Computed values

1. defect chalcopyrite Al2CdS4 in I-4, #82: r²SCAN vibrational frequency with the highest IR intensity 423 cm^-1, highest infrared intensity among the vibrational modes 892 km/mol, total infrared absorption intensity 2922 km/mol, frequency of the highest polar LO mode 501 cm^-1
2. triclinic Mg3O24P6V4 in P-1, #2: r2SCAN+U and HSE06 vibrational frequency with the highest IR intensity 1154 cm^-1, highest infrared intensity among the vibrational modes 3630 km/mol, total infrared absorption intensity 34440 km/mol, frequency of the highest polar LO mode 1267 cm^-1
3. Ti2VO6 in Pnnm: r2SCAN+U and HSE06 vibrational frequency with the highest IR intensity 175 cm^-1, highest infrared intensity among the vibrational modes 3700 km/mol, total infrared absorption intensity 17958 km/mol, frequency of the highest polar LO mode 854 cm^-1
4. RbBe2P3O10 in C2/c: r²SCAN vibrational frequency with the highest IR intensity 678 cm^-1, highest infrared intensity among the vibrational modes 1508 km/mol, total infrared absorption intensity 10891 km/mol, frequency of the highest polar LO mode 1307 cm^-1
5. monoclinic Ca4Nb2O9 in P2_1/c, #14: r²SCAN vibrational frequency with the highest IR intensity 535 cm^-1, highest infrared intensity among the vibrational modes 1460 km/mol, total infrared absorption intensity 17571 km/mol, frequency of the highest polar LO mode 802 cm^-1
6. tetragonal Ba4Bi3KO in I4/mcm, #140: r2SCAN+rVV10 and r2SCAN vibrational frequency with the highest IR intensity 266 cm^-1, highest infrared intensity among the vibrational modes 1234 km/mol, total infrared absorption intensity 2946 km/mol, frequency of the highest polar LO mode 320 cm^-1
7. orthorhombic AgNa3S2 in Ibam, #72: r²SCAN vibrational frequency with the highest IR intensity 229 cm^-1, highest infrared intensity among the vibrational modes 285 km/mol, total infrared absorption intensity 1005 km/mol, frequency of the highest polar LO mode 339 cm^-1
8. cubic Cl6MnRb2 in Fm-3m, #225: r2SCAN+U+rVV10 and HSE06 vibrational frequency with the highest IR intensity 349 cm^-1, highest infrared intensity among the vibrational modes 665 km/mol, total infrared absorption intensity 837 km/mol, frequency of the highest polar LO mode 369 cm^-1
9. monoclinic Ge2HfO7Sr in C2, #5: r²SCAN vibrational frequency with the highest IR intensity 727 cm^-1, highest infrared intensity among the vibrational modes 1639 km/mol, total infrared absorption intensity 8671 km/mol, frequency of the highest polar LO mode 884 cm^-1
10. cubic Cr4CuSe8V in F-43m, #216: r2SCAN and HSE06 vibrational frequency with the highest IR intensity 251 cm^-1, highest infrared intensity among the vibrational modes 1636 km/mol, total infrared absorption intensity 3741 km/mol, frequency of the highest polar LO mode 301 cm^-1
11. monoclinic BaO8P2Pt in C2/m, #12: r²SCAN vibrational frequency with the highest IR intensity 894 cm^-1, highest infrared intensity among the vibrational modes 3451 km/mol, total infrared absorption intensity 10039 km/mol, frequency of the highest polar LO mode 1178 cm^-1
12. rhombohedral B2CoO6Si in R-3, #148: r2SCAN+U and HSE06 vibrational frequency with the highest IR intensity 1263 cm^-1, highest infrared intensity among the vibrational modes 4643 km/mol, total infrared absorption intensity 9302 km/mol, frequency of the highest polar LO mode 1446 cm^-1
13. triclinic PSSe3Y in P-1, #2: r2SCAN+rVV10 and r2SCAN vibrational frequency with the highest IR intensity 516 cm^-1, highest infrared intensity among the vibrational modes 321 km/mol, total infrared absorption intensity 1429 km/mol, frequency of the highest polar LO mode 533 cm^-1
14. orthorhombic CoFeNiO4 in Imma, #74: r2SCAN+U and HSE06 vibrational frequency with the highest IR intensity 573 cm^-1, highest infrared intensity among the vibrational modes 831 km/mol, total infrared absorption intensity 4269 km/mol, frequency of the highest polar LO mode 742 cm^-1
15. monoclinic MnO9Se3 in Cc, #9: r2SCAN+U and HSE06 vibrational frequency with the highest IR intensity 791 cm^-1, highest infrared intensity among the vibrational modes 609 km/mol, total infrared absorption intensity 6057 km/mol, frequency of the highest polar LO mode 997 cm^-1
16. orthorhombic O4PbU in Pbcm, #57: r²SCAN vibrational frequency with the highest IR intensity 676 cm^-1, highest infrared intensity among the vibrational modes 1462 km/mol, total infrared absorption intensity 7117 km/mol, frequency of the highest polar LO mode 793 cm^-1
17. SiAs4Se8 in F-43m: r2SCAN+rVV10 and r2SCAN vibrational frequency with the highest IR intensity 175 cm^-1, highest infrared intensity among the vibrational modes 1999 km/mol, total infrared absorption intensity 5585 km/mol, frequency of the highest polar LO mode 389 cm^-1
18. tetragonal As2Ni4Sb2Zr3 in I-42m, #121: r²SCAN vibrational frequency with the highest IR intensity 243 cm^-1, highest infrared intensity among the vibrational modes 592 km/mol, total infrared absorption intensity 2332 km/mol, frequency of the highest polar LO mode 268 cm^-1
19. A-Gd2O3: GGA-PBEsol vibrational frequency with the highest IR intensity 208 cm^-1, highest infrared intensity among the vibrational modes 1771 km/mol, total infrared absorption intensity 4346 km/mol, frequency of the highest polar LO mode 586 cm^-1
20. tetragonal AsO4Tb in I4_1/amd, #141: r²SCAN vibrational frequency with the highest IR intensity 791 cm^-1, highest infrared intensity among the vibrational modes 1649 km/mol, total infrared absorption intensity 3935 km/mol, frequency of the highest polar LO mode 935 cm^-1
21. hexagonal Cs2Mo3O12Te in P6_3, #173: r²SCAN vibrational frequency with the highest IR intensity 634 cm^-1, highest infrared intensity among the vibrational modes 6742 km/mol, total infrared absorption intensity 21072 km/mol, frequency of the highest polar LO mode 947 cm^-1
22. cubic antiperovskite BrK3O: r2SCAN+rVV10 and r2SCAN vibrational frequency with the highest IR intensity 270 cm^-1, highest infrared intensity among the vibrational modes 874 km/mol, total infrared absorption intensity 1250 km/mol, frequency of the highest polar LO mode 346 cm^-1
23. monoclinic Cr11K3S18 in C2/m, #12: r2SCAN and PBEsol+U vibrational frequency with the highest IR intensity 305 cm^-1, highest infrared intensity among the vibrational modes 915 km/mol, total infrared absorption intensity 9906 km/mol, frequency of the highest polar LO mode 398 cm^-1
24. cubic Cr2Se4Zn in Fd-3m, #227: r2SCAN and HSE06 vibrational frequency with the highest IR intensity 267 cm^-1, highest infrared intensity among the vibrational modes 887 km/mol, total infrared absorption intensity 1134 km/mol, frequency of the highest polar LO mode 297 cm^-1
25. monoclinic CrFeO8P2 in P2_1/m, #11: r2SCAN+U and HSE06 vibrational frequency with the highest IR intensity 1099 cm^-1, highest infrared intensity among the vibrational modes 2613 km/mol, total infrared absorption intensity 10959 km/mol, frequency of the highest polar LO mode 1252 cm^-1
26. monoclinic F4In2Mg in C2/c, #15: r²SCAN vibrational frequency with the highest IR intensity 401 cm^-1, highest infrared intensity among the vibrational modes 404 km/mol, total infrared absorption intensity 2585 km/mol, frequency of the highest polar LO mode 479 cm^-1
27. M-type HoO4Ta: r²SCAN vibrational frequency with the highest IR intensity 550 cm^-1, highest infrared intensity among the vibrational modes 1265 km/mol, total infrared absorption intensity 5792 km/mol, frequency of the highest polar LO mode 834 cm^-1
28. orthorhombic BeF4K2 in Pnma, #62: r²SCAN vibrational frequency with the highest IR intensity 833 cm^-1, highest infrared intensity among the vibrational modes 457 km/mol, total infrared absorption intensity 1821 km/mol, frequency of the highest polar LO mode 907 cm^-1
29. rhombohedral AsLaSSr in R3m, #160: r2SCAN+rVV10 and r2SCAN vibrational frequency with the highest IR intensity 145 cm^-1, highest infrared intensity among the vibrational modes 866 km/mol, total infrared absorption intensity 1826 km/mol, frequency of the highest polar LO mode 256 cm^-1
30. orthorhombic BaEr2S4 in Pnma, #62: r²SCAN vibrational frequency with the highest IR intensity 184 cm^-1, highest infrared intensity among the vibrational modes 1108 km/mol, total infrared absorption intensity 3159 km/mol, frequency of the highest polar LO mode 332 cm^-1
31. BiGa2AlO6 in C2/c: r²SCAN vibrational frequency with the highest IR intensity 833 cm^-1, highest infrared intensity among the vibrational modes 928 km/mol, total infrared absorption intensity 7377 km/mol, frequency of the highest polar LO mode 937 cm^-1
32. triclinic S5V3 in P1, #1: r2SCAN+U and PBEsol+U vibrational frequency with the highest IR intensity 151 cm^-1, highest infrared intensity among the vibrational modes 394 km/mol, total infrared absorption intensity 3326 km/mol, frequency of the highest polar LO mode 433 cm^-1